melt-quenched amorphous Al0.52Si0.48O0.747N0.662; r²SCAN with HSE06's shift (remark: a learned potential made the glass); theoretical optical band gap (Tauc) 5.01 eV; refractive index at 633 nm 1.814
melt-quenched amorphous Si0.75Y0.25O1.685N0.127; r²SCAN+rVV10 (remark: a learned potential made the glass); gravimetric density 3.200 g/cm^3; Young's modulus E 89.3 GPa; average number of nearest neighbors per cation 4.59; average distance between bonded atoms 1.880 angstrom; energy of formation ΔE_f -3.02 eV/atom